DFT results

low-density non-crystalline InGaZnO4 (mass density 4.75 g/cm³), O atom (bonded to 1 In and 2 Zn at 1.87 to 2.04 Å), pristine, quenched model 5 / HSE06 on r2SCAN geometries (remark: such values missed their lab check; a learned potential made the glass) / quadrupole coupling C_Q of ¹⁷O: 5.66 MHz
In2O3 in the amorphous phase, O atom (bonded to 4 In; to 3 In without the defect; 3.71 Å from the defect) at interstitial H (charge -1; as a hydroxyl; nearest metals In at 2.6 Å, In at 2.7 Å, In at 3.0 Å, In at 3.2 Å and In at 3.2 Å) / HSE06 on r2SCAN geometries (remark: such values missed their lab check; a learned potential made the glass; it may ionize in a larger cell; metals trap two of the electrons, and in HSE06 such forms are almost never as stable as charge +1; includes a lasting rearrangement of the glass) / quadrupole coupling C_Q of ¹⁷O: 2.74 MHz
amorphous indium gallium oxide with an atomic In:Ga ratio of 1:1, O atom (bonded to 3 In and 1 Ga; 3.31 Å from the defect) at an O vacancy holding two H (charge 0; as two H on metals; the missing O was bonded to 1 In and 2 Ga; nearest metals Ga at 1.9 Å, Ga at 2.0 Å, In at 2.2 Å, In at 3.2 Å and Ga at 3.2 Å) / HSE06 on r2SCAN geometries (remark: such values missed their lab check; a learned potential made the glass) / quadrupole coupling C_Q of ¹⁷O: -2.31 MHz
amorphous In-Ga-Zn oxide (In:Ga:Zn = 10:1:1), O atom (bonded to 3 In and 1 Zn; 2.74 Å from the defect) at interstitial H (charge +1; as a hydroxyl; nearest metals In at 2.6 Å, In at 2.6 Å, Ga at 2.7 Å, In at 3.1 Å and Zn at 3.2 Å) / HSE06 on r2SCAN geometries (remark: such values missed their lab check; a learned potential made the glass) / quadrupole coupling C_Q of ¹⁷O: -2.08 MHz
a-In–Ga–Zn–O with cation ratio In:Ga:Zn = 1:1:2, O atom (bonded to 2 Ga and 1 Zn; 3.98 Å from the defect) at interstitial H (charge -1; as H on metal; nearest metals Zn at 1.7 Å, Zn at 1.7 Å, Ga at 2.5 Å, Zn at 3.0 Å and Ga at 3.2 Å) / LAK on r2SCAN geometries (remark: such values missed their lab check; a learned potential made the glass; usually not the lowest form at this charge) / quadrupole coupling C_Q of ¹⁷O: 3.95 MHz
a-In–Ga–Zn–O with cation ratio In:Ga:Zn = 3:1:2, O atom (neighbours Ga at 1.89 Å (which has 4 O), Ga at 1.90 Å (3 O), Zn at 2.05 Å (4 O), Zn at 2.37 Å (4 O); 2.36 Å from the defect) at an O vacancy (charge 0; the missing O was bonded to 1 In, 1 Ga and 2 Zn; nearest metals Ga at 1.7 Å, In at 1.9 Å, Zn at 2.4 Å, Zn at 2.9 Å and Zn at 2.9 Å) / HSE06 on r2SCAN geometries (remark: such values missed their lab check; a learned potential made the glass; includes a lasting rearrangement of the glass) / quadrupole coupling C_Q of ¹⁷O: 3.77 MHz / field-gradient asymmetry η: 0.41
a-In–Ga–Zn–O with cation ratio In:Ga:Zn = 1:3:2, O atom (bonded to 2 Ga and 1 Zn at 1.86 to 1.98 Å) (the higher in coupling of 2 such), pristine, quenched model 4 / DFT (r2SCAN) (remark: such values missed their lab check; a learned potential made the glass) / quadrupole coupling C_Q of ¹⁷O: 6.31 MHz / field-gradient asymmetry η: 0.60
a-In–Ga–Zn–O with cation ratio In:Ga:Zn = 2:2:1, O atom (bonded to 3 In and 1 Ga; 3.71 Å from the defect) at interstitial H (charge +1; as a hydroxyl; nearest metals Zn at 2.4 Å, Zn at 2.4 Å, In at 2.7 Å, In at 3.4 Å and Ga at 3.5 Å) / HSE06 on r2SCAN geometries (remark: such values missed their lab check; a learned potential made the glass) / quadrupole coupling C_Q of ¹⁷O: 1.29 MHz
a-In–Ga–Zn–O with cation ratio In:Ga:Zn = 3:2:1, O atom (bonded to 3 In and 1 Ga at 1.85 to 2.46 Å), pristine, quenched model 1 / HSE06 on r2SCAN geometries (remark: such values missed their lab check; a learned potential made the glass) / quadrupole coupling C_Q of ¹⁷O: 3.34 MHz
amorphous gallium zinc oxide with an atomic Ga:Zn ratio of 1:1, O atom (bonded to 2 Ga and 1 Zn; to 1 Ga and 2 Zn without the defect; 1.90 Å from the defect) at an O vacancy holding two H (charge 0; as two H on metals; the missing O was bonded to 2 Ga and 1 Zn; nearest metals Ga at 1.8 Å, Zn at 1.9 Å, Ga at 2.2 Å, Zn at 3.2 Å and Ga at 3.2 Å) / HSE06 on r2SCAN geometries (remark: such values missed their lab check; a learned potential made the glass) / quadrupole coupling C_Q of ¹⁷O: 3.58 MHz
a-In–Ga–Zn–O with cation ratio In:Ga:Zn = 5:1:6, O atom (bonded to 1 In, 1 Ga and 2 Zn; 3.44 Å from the defect) at an O vacancy holding two H (charge +2; as one H on metal and a hydroxyl; the missing O was bonded to 3 In; nearest metals In at 2.0 Å, In at 2.3 Å, In at 2.6 Å, In at 2.9 Å and In at 3.3 Å) / DFT (r2SCAN) (remark: such values missed their lab check; a learned potential made the glass) / quadrupole coupling C_Q of ¹⁷O: 2.43 MHz / field-gradient asymmetry η: 0.61
a-In–Ga–Zn–O with cation ratio In:Ga:Zn = 5:1:3, O atom (bonded to 2 In and 1 Zn at 1.99 to 2.09 Å), pristine, quenched model 1 / r2SCAN with semicore states (remark: such values missed their lab check; a learned potential made the glass) / quadrupole coupling C_Q of ¹⁷O: 4.25 MHz
amorphous In-Ga-Zn oxide (In:Ga:Zn = 2:1:1), O atom (bonded to 3 In and 1 Zn; 2.87 Å from the defect) at interstitial H (charge -1; as a hydroxyl; nearest metals In at 2.6 Å, In at 2.6 Å, Ga at 2.6 Å, In at 3.0 Å and In at 3.1 Å) / DFT (r2SCAN) (remark: such values missed their lab check; a learned potential made the glass; it may ionize in a larger cell; metals trap two of the electrons, and in HSE06 such forms are almost never as stable as charge +1; includes a lasting rearrangement of the glass) / quadrupole coupling C_Q of ¹⁷O: -1.05 MHz / field-gradient asymmetry η: 0.19
a-In–Ga–Zn–O with cation ratio In:Ga:Zn = 1:1:4, O atom (bonded to 1 In and 3 Zn; 2.73 Å from the defect) at interstitial H (charge -1; as H on metal; nearest metals Ga at 1.6 Å, In at 2.2 Å, Zn at 2.5 Å, In at 3.4 Å and Ga at 3.5 Å) / LAK on r2SCAN geometries (remark: such values missed their lab check; a learned potential made the glass; usually not the lowest form at this charge; includes a lasting rearrangement of the glass) / quadrupole coupling C_Q of ¹⁷O: -2.09 MHz
a-In–Ga–Zn–O with cation ratio In:Ga:Zn = 1:2:1, O atom (bonded to 3 Ga at 1.86 to 2.03 Å), pristine, quenched model 3 / DFT (r2SCAN) (remark: such values missed their lab check; a learned potential made the glass) / quadrupole coupling C_Q of ¹⁷O: 5.73 MHz / field-gradient asymmetry η: 0.21
a-In–Ga–Zn–O with cation ratio In:Ga:Zn = 4:2:3, O atom (bonded to 2 In, 1 Ga and 1 Zn; 3.92 Å from the defect) at interstitial H (charge +1; as a hydroxyl; nearest metals Zn at 2.3 Å, In at 2.6 Å, In at 2.6 Å, Zn at 2.6 Å and In at 3.0 Å) / HSE06 on r2SCAN geometries (remark: such values missed their lab check; a learned potential made the glass; the structure isn't a minimum in HSE06; includes a lasting rearrangement of the glass) / quadrupole coupling C_Q of ¹⁷O: 3.45 MHz
a-In–Ga–Zn–O with cation ratio In:Ga:Zn = 2:1:3, O atom (bonded to 2 Ga and 2 Zn; to 1 Ga and 2 Zn without the defect; 3.84 Å from the defect) at interstitial H (charge +1; as a hydroxyl; nearest metals Zn at 2.3 Å, Zn at 2.4 Å, Ga at 2.5 Å, In at 2.9 Å and In at 2.9 Å) / DFT (r2SCAN) (remark: such values missed their lab check; a learned potential made the glass) / quadrupole coupling C_Q of ¹⁷O: 3.38 MHz / field-gradient asymmetry η: 0.30
amorphous In-Ga-Zn oxide (In:Ga:Zn = 1:4:1), O atom (bonded to 2 In and 1 Ga; 3.24 Å from the defect) at an O vacancy (charge +2; the missing O was bonded to 1 In and 2 Ga; nearest metals Ga at 2.6 Å, In at 2.7 Å, Ga at 3.1 Å, Ga at 3.3 Å and Zn at 3.4 Å) / DFT (r2SCAN) (remark: such values missed their lab check; a learned potential made the glass; includes a lasting rearrangement of the glass) / quadrupole coupling C_Q of ¹⁷O: 5.83 MHz / field-gradient asymmetry η: 0.16